DFT results

[HSE06] tetragonal Pb₇SSe₄Te₂ (No. 107), neutral lead vacancy defect (site 3 of 7), relative to the pure elements, supercell of 28 atoms: defect formation energy = 1.51 eV
[PBEsol] HfIrAl2 (Cmcm), (010) surface, 4.8 Å film: work function = 4.31 eV
[HSE06] orthorhombic LaPdIn₂(0 0 1) surface (No. 63), t_film = 14.9 Å (remark: doubtful: it includes the strain energy of another functional's geometry): surface energy = 1.08 J/m2
[r²SCAN] trigonal CaMgZn₂Al₂ (No. 164), neutral zinc vacancy defect, relative to the pure elements, supercell of 36 atoms: defect formation energy = 1.28 eV
[HSE06] hexagonal SrPtIn(101̄0) surface (No. 189), t_film = 13.1 Å (remark: doubtful: it includes the strain energy of another functional's geometry): surface energy = 0.77 J/m2
[r²SCAN] SnGe12Si3 (P3m1): lattice constant a = 4.009 Å, lattice constant c = 26.37 Å
[r²SCAN] monoclinic Ru₃Pd₃Al₂Ga₄ (No. 12): mean distance from Ga to its 14 nearest neighbours = 2.796 Å, mean distance from Al to its 14 nearest neighbours = 2.790 Å
[MACE-MPA-0 (machine-learned potential)] tetragonal IrIn₂O₆ (No. 136): elastic constant C44 = 51.31 GPa, Poisson's ratio (Hill average) = 0.346
[mBEEF] B2 MgTb (remark: doubtful: it includes the strain energy of another functional's geometry): energy of formation = -0.04 eV/atom
[LDA] tetragonal Ti₅Cu₃ (No. 123), neutral titanium-on-copper antisite defect (site 2 of 2), supercell of 32 atoms, under copper-rich conditions (remark: doubtful: it includes the strain energy of another functional's geometry): defect formation energy = 0.47 eV
[SevenNet-l3i5 (machine-learned potential)] monoclinic Ba₃Pd₂PtMn₃Ga₃ (No. 8): volume = 25.3 Å³/atom
[HSE06] rhombohedral ordered Ba₀.₅Ca₀.₅F(101̄0) surface (No. 166), t_film = 6.3 Å (remark: doubtful: it includes the strain energy of another functional's geometry): surface energy = 0.51 J/m2
[LDA] trigonal MgZn₂O₃(101̄0) surface (No. 164), t_film = 10.4 Å (remark: doubtful: it includes the strain energy of another functional's geometry): surface energy = 2.60 J/m2
[LDA] rhombohedral BaIr (No. 166) (remark: doubtful: it includes the strain energy of another functional's geometry): energy of formation = -0.10 eV/atom
[r²SCAN] NiAs-type NbS (P63/mmc), (11-20) surface, 8.1 Å film: mean distance to the nearest neighbour = 2.437 Å, distance between the film's outermost nuclei = 6.973 Å, shortest distance between two atoms = 2.338 Å
[r²SCAN] trigonal Y₃IrAl₃SnGe (No. 143), neutral yttrium vacancy defect, relative to the pure elements, supercell of 27 atoms: defect formation energy = 3.05 eV